crystal; symmetry; system; theory; result
TiWSiGe3 (100) surface; C2; film thickness 8.4 Å; PBEsol+DMFT; "largest lasting moment of a d shell in the paramagnet 0.124 μB; largest instantaneous moment of a d shell 1.632 μB; mass enhancement of the quasiparticles 1.063"
Co2CuSrF8 (010) surface; Cmmm; film thickness 7.2 Å; PBEsol+DMFT; "largest lasting moment of a d shell in the paramagnet 2.927 μB; largest instantaneous moment of a d shell 2.939 μB"
HfCrCN; P4/mmm; -; PBEsol+DMFT; "largest lasting moment of a d shell in the paramagnet 2.778 μB; largest instantaneous moment of a d shell 3.072 μB"
BiCoRbCl6 (11-20) surface; P312; film thickness 10.0 Å; PBEsol+DMFT; "largest lasting moment of a d shell in the paramagnet 2.941 μB; largest instantaneous moment of a d shell 2.953 μB"
FeZr; Pm-3m; neutral point defect V_Fe, supercell size: 32 atoms; PBEsol+DMFT; "largest lasting moment of a d shell in the paramagnet 0.370 μB; largest instantaneous moment of a d shell 1.723 μB"
CuS2C2O6F6; P-1; -; PBEsol+DMFT; "largest lasting moment of a d shell in the paramagnet 0.955 μB; largest instantaneous moment of a d shell 0.984 μB"
Zr2V3Mn; R-3m; -; PBEsol+DMFT; "largest lasting moment of a d shell in the paramagnet 0.280 μB; largest instantaneous moment of a d shell 1.996 μB"
Pt3Ni; Pmmm; (110) surface, 8.8 Å film; PBEsol+DMFT; "largest lasting moment of a d shell in the paramagnet 0.583 μB; largest instantaneous moment of a d shell 1.072 μB; mass enhancement of the quasiparticles 1.502"
D022 VAl3; I4/mmm; Co substituting for Al (site 2 of 2), 1 in 27; PBEsol+DMFT; "largest lasting moment of a d shell in the paramagnet 0.450 μB; largest instantaneous moment of a d shell 1.899 μB"
CuAl2O4 (copper aluminate); I4_1/amd; point defect Mg_Cu, 1/4 substitution; PBEsol+DMFT; "largest lasting moment of a d shell in the paramagnet 0.946 μB; largest instantaneous moment of a d shell 0.975 μB"
Pt2Fe (101) surface; I4/mmm; film thickness 13.2 Å; PBEsol+DMFT; "largest lasting moment of a d shell in the paramagnet 2.894 μB; largest instantaneous moment of a d shell 3.046 μB"
Ni3Sc2Si; P6_3/mmc; -; PBEsol+DMFT; "largest lasting moment of a d shell in the paramagnet 0.045 μB; largest instantaneous moment of a d shell 1.017 μB; mass enhancement of the quasiparticles 1.170"
NbSr6O8; Fm-3m; neutral point defect V_O (6-fold site), supercell size: 30 atoms; PBEsol+DMFT; "largest lasting moment of a d shell in the paramagnet 0.858 μB; largest instantaneous moment of a d shell 1.470 μB"
V2Te3; R-3c; neutral Te-on-V antisite, 30-atom cell; PBEsol+DMFT; "largest lasting moment of a d shell in the paramagnet 2.328 μB; largest instantaneous moment of a d shell 2.753 μB"
Rh5MnSe8; I-4m2; neutral point defect H_i, supercell size: 28 atoms; PBEsol+DMFT; "largest lasting moment of a d shell in the paramagnet 3.841 μB; largest instantaneous moment of a d shell 3.971 μB"
Nb2TaO6; P4_2/mnm; -; PBEsol+DMFT; "largest lasting moment of a d shell in the paramagnet 0.197 μB; largest instantaneous moment of a d shell 1.443 μB; mass enhancement of the quasiparticles 1.233"
Al2AgCo; P-3m1; -; PBEsol+DMFT; "largest lasting moment of a d shell in the paramagnet 0.363 μB; largest instantaneous moment of a d shell 1.386 μB"
Pb2ZnRh4Fe; P4/mmm; -; PBEsol+DMFT; "largest lasting moment of a d shell in the paramagnet 2.920 μB; largest instantaneous moment of a d shell 3.040 μB"
ZnMnSc6N2; R32; -; PBEsol+DMFT; "largest lasting moment of a d shell in the paramagnet 3.330 μB; largest instantaneous moment of a d shell 3.515 μB"
Fe3As (10-10) surface; P6_3/mmc; film thickness 8.7 Å; PBEsol+DMFT; "largest lasting moment of a d shell in the paramagnet 2.218 μB; largest instantaneous moment of a d shell 2.554 μB"
InPd2O4; C2/c; point defect Sn_In, 1/4 substitution; PBEsol+DMFT; "largest lasting moment of a d shell in the paramagnet 0.102 μB; largest instantaneous moment of a d shell 0.995 μB"
Co8Ta3Ti; P-4m2; vanadium substituting for Ta (next to 12 Co and 4 Ta), 1/6 substitution; PBEsol+DMFT; "largest lasting moment of a d shell in the paramagnet 0.958 μB; largest instantaneous moment of a d shell 2.126 μB"
Ru5Co4Ni; P4/m; -; PBEsol+DMFT; "largest lasting moment of a d shell in the paramagnet 0.460 μB; largest instantaneous moment of a d shell 1.572 μB; mass enhancement of the quasiparticles 1.585"
MnAl (manganese aluminum); Pm-3m; point defect Ge_Mn, 1/16 substitution; PBEsol+DMFT; "largest lasting moment of a d shell in the paramagnet 2.567 μB; largest instantaneous moment of a d shell 2.939 μB"
Ba4ZrTa2RuO12; R-3m; -; PBEsol+DMFT; "largest lasting moment of a d shell in the paramagnet 0.032 μB; largest instantaneous moment of a d shell 1.051 μB"
NiFe3N; Pm-3m; -; PBEsol+DMFT; "largest lasting moment of a d shell in the paramagnet 1.394 μB; largest instantaneous moment of a d shell 2.193 μB"
Ir3Ru; Pm-3m; point defect Co_Ir, 1/24 substitution; PBEsol+DMFT; "largest lasting moment of a d shell in the paramagnet 0.567 μB; largest instantaneous moment of a d shell 1.602 μB"
cubic boron arsenide; F-43m; point defect Cr_B, 1/27 substitution; PBEsol+DMFT; "largest lasting moment of a d shell in the paramagnet 3.256 μB; largest instantaneous moment of a d shell 3.518 μB"
Al3MnY3Ge2; P-62m; -; PBEsol+DMFT; "largest lasting moment of a d shell in the paramagnet 2.166 μB; largest instantaneous moment of a d shell 2.699 μB"
Ti2NiZn5; I4/mmm; (100) surface, 3.8 Å film; PBEsol+DMFT; "largest lasting moment of a d shell in the paramagnet 0.857 μB; largest instantaneous moment of a d shell 1.889 μB; mass enhancement of the quasiparticles 1.606"
Zn2Co5Fe (100) surface; I4/mmm; film thickness 3.9 Å; PBEsol+DMFT; "largest lasting moment of a d shell in the paramagnet 2.628 μB; largest instantaneous moment of a d shell 2.806 μB"
gamma2-Al8Mn5; -; -; PBEsol+DMFT; "largest lasting moment of a d shell in the paramagnet 2.315 μB; largest instantaneous moment of a d shell 2.853 μB"